Computed values

r²SCAN predicts that Cs$_{2}$Ni$_{3}$S$_{4}$ (Fmmm) has an ε(0) of 8.
r²SCAN+rVV10 gives KBBF (KBe$_{2}$(BO$_{3}$)F$_{2}$) (R-3c) an ε(0) of 5.
r²SCAN+rVV10 predicts that ZnC2O4 (P21/c) has an ε(0) of 10.
r²SCAN predicts that KNa$_{2}$B$_{3}$O$_{6}$ (C2/c) has an ε(0) of 8.
r²SCAN+D4 predicts that zirconium tetrachloride (ZrCl$_{4}$) (P2/c) has an ε(0) of 6.
r²SCAN+rVV10 predicts that CsHfF$_{5}$ (P4/m) has an ε(0) of 7.
r²SCAN gives Na$_{2}$PdSe$_{2}$ (Cmc2$_{1}$) an ε(0) of 12.
r²SCAN predicts that NaZnP (P63/mmc) has an ε(0) of 14.
r²SCAN+rVV10 predicts that NbS$_{2}$ICl (P-1) has an ε(0) of 7.
r²SCAN+rVV10 predicts that TlScTe$_{2}$ (I4/mcm) has an ε(0) of 27.
r²SCAN predicts that LiBeN (P21/c) has an ε(0) of 9.
r²SCAN gives CsBiGe$_{2}$O$_{6}$ (Pm) an ε(0) of 9.